Computed values

Formula & Space group & System & Method & Remark & Result \\
\hline
RuSi & Pm3̄m & platinum impurity atoms dissolved, chemical potentials bounded by the elemental phases or spontaneous vacancy formation, competing compounds not considered & RPBE on r2SCAN geometries & the same calculation in r2SCAN missed its lab check; may not be converged with the cell's size; this route is in doubt & Q (V_Ru mechanism, equilibrium, Ru-rich, from the most stable site) 4.42 eV; equilibrium activation energy for diffusion by the Ru vacancy mechanism, relative to its most stable site (Si-rich limit) 3.95 eV \\
TiRu & Pm3̄m & yttrium impurity atoms dissolved, chemical potentials bounded by the elemental phases or spontaneous vacancy formation, competing compounds not considered & RPBE on r2SCAN geometries & the same calculation in r2SCAN missed its lab check; may not be converged with the cell's size; this route is in doubt & Q (V_Ru mechanism, equilibrium, Ru-rich, from the most stable site) 9.52 eV; equilibrium activation energy for diffusion by the Ru vacancy mechanism, relative to its most stable site (Ti-rich limit) 5.08 eV \\